DFT results

Task: estimate the r²SCAN+rVV10 result for InLaCa₂N (P4/mmm).
Answer: absorptive part ε2 of the interband dielectric function averaged from 800 to 2500 nm 7.8

Q: What does r²SCAN+rVV10 give for Ag₂BaSbAs (P4/nmm)?
A: The absorptive part ε2 of the interband dielectric function averaged from 800 to 2500 nm is 20.

Q: What does r2SCAN give for Pd₈Si₂P (C2/m)?
A: The absorptive part ε2 of the interband dielectric function averaged from 800 to 2500 nm is 25.

Task: estimate the r2SCAN result for Pt₃Co (P4/mmm).
Answer: absorptive part ε2 of the interband dielectric function averaged from 800 to 2500 nm 56